DFT results

Ti3GaC (space group Cmmm, no. 65), Ti(Ga)^0, periodic cell with 30 atoms by AM05 => DOS within ~0.4 eV of E_F 0.721 states/eV per atom
ScPdNiGa (space group F-43m, no. 216), Sc(Pd)^0, periodic cell with 32 atoms by r2SCAN+rVV10 => DOS within ~0.4 eV of E_F 0.582 states/eV per atom
FeAl6 (space group Cmcm, no. 63), Ni(Fe), 1 out of 4 by GGA-PBEsol => DOS within ~0.4 eV of E_F 0.391 states/eV per atom
Zr2PtNi3Si4 (space group P-4m2, no. 115) by vdW-DF2 => DOS within ~0.4 eV of E_F 0.472 states/eV per atom
AuAg (space group P-6m2), Cd substituting for Au, 12.5% Cd by GGA-PBEsol => DOS within ~0.4 eV of E_F 0.271 states/eV per atom
LaY5SbAs5 (space group P1, no. 1) by MS-PBEl => DOS within ~0.4 eV of E_F 0.120 states/eV per atom
Ti2ZnSn (space group I4/mmm) by r2SCAN+D3(BJ)-ATM+SOC => DOS within ~0.4 eV of E_F 0.707 states/eV per atom
Ti6PtNiSi8 (space group Pm, no. 6), V(Ti)^0 (site 6 of 6), periodic cell with 32 atoms by HSE => DOS within ~0.4 eV of E_F 0.408 states/eV per atom
ZrAuGa2 (space group P4/mmm) by MS0 => DOS within ~0.4 eV of E_F 0.367 states/eV per atom
Y2RhPt5 (space group Pbam, no. 55), H(i)^0, periodic cell with 32 atoms by GGA-PBEsol => DOS within ~0.4 eV of E_F 0.714 states/eV per atom
Yb4Rh7Sb6 (space group Im-3m), Au substituting for Rh (6-fold site), 1 in 14 by AM05 => DOS within ~0.4 eV of E_F 0.390 states/eV per atom
Zr2NiGe2 (space group C2/m, no. 12), Fe(Ni), 1 out of 6 by optB86b-vdW => DOS within ~0.4 eV of E_F 0.565 states/eV per atom
WMoPt2 (space group P4/mmm, no. 123), Au(Pt), 1 out of 16 by HSE => DOS within ~0.4 eV of E_F 0.528 states/eV per atom
FeRh4 (space group I4/mmm), neutral N interstitial, 25-atom cell by r²SCAN (remark: not the ground state) => DOS within ~0.4 eV of E_F 1.118 states/eV per atom, spin polarization ratio near the Fermi energy -3.53 %, total magnetization of the cell 16.99 Bohr magnetons, maximum local spin moment 3.292 Bohr magnetons
IrNiCu2Al4 (space group Cmm2), neutral Ni vacancy, 32-atom cell by HSE => DOS within ~0.4 eV of E_F 0.229 states/eV per atom
SnSTe (space group Imma) by HSE => DOS within ~0.4 eV of E_F 0.180 states/eV per atom
HfZrGe2As2 (space group P4mm, no. 99), V(As)^0 (5-fold site), periodic cell with 24 atoms by LDA => DOS within ~0.4 eV of E_F 0.401 states/eV per atom
MgCu9In2 (space group C2/m, no. 12), V(Cu)^0 (site 2 of 3), periodic cell with 36 atoms by vdW-DF2 => DOS within ~0.4 eV of E_F 0.348 states/eV per atom
La6CuAuAl6Si4 (space group P-62m, no. 189) by rMGGAC => DOS within ~0.4 eV of E_F 0.420 states/eV per atom
Y5Si3 (space group P63/mcm, no. 193), K(Y) (15-fold site), 1 out of 20 by LDA => DOS within ~0.4 eV of E_F 0.683 states/eV per atom
Cu14ZnGe (space group Amm2), neutral Cu vacancy (site 1 of 7), 48-atom cell by r²SCAN => DOS within ~0.4 eV of E_F 0.302 states/eV per atom
ScPd9Ag2 (space group P4/mmm, no. 123), Ag(Pd)^0 (site 1 of 4), periodic cell with 24 atoms by OFR2 => DOS within ~0.4 eV of E_F 0.783 states/eV per atom
Hf2ZrSe2Te4 (space group P3m1, no. 156), V(Te)^0 (site 2 of 4), periodic cell with 36 atoms by rev-vdW-DF2 => DOS within ~0.4 eV of E_F 0.319 states/eV per atom
YCoAl5 (space group P4/mmm, no. 123), Zn(Al) (12-fold site), 1 out of 20 by HSE (remark: doubtful: the k-mesh, or the interpolation on it, may be too coarse) => DOS within ~0.4 eV of E_F 0.224 states/eV per atom
Co5Ni4Cu2Ag (space group Cm, no. 8) by BEEF-vdW => DOS within ~0.4 eV of E_F 1.043 states/eV per atom, spin polarization ratio near the Fermi energy -68.29 %, maximum local spin moment 1.674 Bohr magnetons
CaFeCoC2 (space group I-4m2), Zr substituting for Ca, 1 in 5 by r²SCAN => DOS within ~0.4 eV of E_F 0.416 states/eV per atom
Ag3In (space group C2/m, no. 12) by HSE => DOS within ~0.4 eV of E_F 0.269 states/eV per atom
BiSb2Te4 (space group R-3m, no. 166) by rVV10 (remark: doubtful) => DOS within ~0.4 eV of E_F 0.494 states/eV per atom
Sr2IrZn7 (space group P-4m2), neutral Zn vacancy (site 3 of 5), 30-atom cell by GGA-PBEsol => DOS within ~0.4 eV of E_F 0.491 states/eV per atom
HfTe2 (hafnium(IV) telluride) (space group P63mc, no. 186), O(i)^0, periodic cell with 24 atoms by rVV10 => DOS within ~0.4 eV of E_F 0.199 states/eV per atom
Nb4VC5 (space group C2/m, no. 12), S(C) (next to 4 Nb and 2 V), 1 out of 15 by r²SCAN => DOS within ~0.4 eV of E_F 0.401 states/eV per atom
La2Fe2In (space group P4/mbm, no. 127), Sn(In), 1 out of 6 by r²SCAN => DOS within ~0.4 eV of E_F 0.753 states/eV per atom, spin polarization ratio near the Fermi energy -14.71 %, total magnetization of the cell 24.19 Bohr magnetons, maximum local spin moment 2.653 Bohr magnetons